r²SCAN gives Y2In3Ga2 in Cmmm a real dielectric function ε_1(633 nm) of -7.0 and an imaginary part of the dielectric constant at a wavelength of 633 nm of 23.
r²SCAN gives AlBa2In in Amm2 a real dielectric function ε_1(633 nm) of -0.12 and an imaginary part of the dielectric constant at a wavelength of 633 nm of 13.
r²SCAN gives N2PSZr4 in P-6m2 a real dielectric function ε_1(633 nm) of -2.3 and an imaginary part of the dielectric constant at a wavelength of 633 nm of 19.
r²SCAN predicts that Ca2In3Sn3 in Pmmm has a real dielectric function ε_1(633 nm) of -23 and an imaginary part of the dielectric constant at a wavelength of 633 nm of 17.
r²SCAN predicts that NSc2SnTi in P4/mmm has a real dielectric function ε_1(633 nm) of 1.5 and an imaginary part of the dielectric constant at a wavelength of 633 nm of 13.
r²SCAN gives CrO4Pt in I41md a real dielectric function ε_1(633 nm) of 7.9 and an imaginary part of the dielectric constant at a wavelength of 633 nm of 2.0.
r²SCAN gives Ca2Cu2Ga in C2/c a real dielectric function ε_1(633 nm) of -10 and an imaginary part of the dielectric constant at a wavelength of 633 nm of 13.
r²SCAN gives Cu2Ge2LaMg2 in R-3m a real dielectric function ε_1(633 nm) of 3.9 and an imaginary part of the dielectric constant at a wavelength of 633 nm of 16.
r²SCAN gives TaNbPt14 in P4/mmm a real dielectric function ε_1(633 nm) of -12 and an imaginary part of the dielectric constant at a wavelength of 633 nm of 37.
r²SCAN gives Fe3Ni5 in Cmmm a real dielectric function ε_1(633 nm) of -6.9 and an imaginary part of the dielectric constant at a wavelength of 633 nm of 28.
r²SCAN gives NiPaRh2 in P4/mmm a real dielectric function ε_1(633 nm) of 15 and an imaginary part of the dielectric constant at a wavelength of 633 nm of 18.
r²SCAN gives P2SbY3 in P-3m1 a real dielectric function ε_1(633 nm) of 11 and an imaginary part of the dielectric constant at a wavelength of 633 nm of 11.
r²SCAN gives Cu3Zn4 in P63/m a real dielectric function ε_1(633 nm) of -16 and an imaginary part of the dielectric constant at a wavelength of 633 nm of 5.2.
r²SCAN gives SrCaPd2 in P4/mmm a real dielectric function ε_1(633 nm) of -10 and an imaginary part of the dielectric constant at a wavelength of 633 nm of 11.
r²SCAN gives Au2Si2Sr in I4/mmm a real dielectric function ε_1(633 nm) of -9.1 and an imaginary part of the dielectric constant at a wavelength of 633 nm of 9.5.
r²SCAN predicts that Mg2Rh in I4/mmm has a real dielectric function ε_1(633 nm) of -6.5 and an imaginary part of the dielectric constant at a wavelength of 633 nm of 16.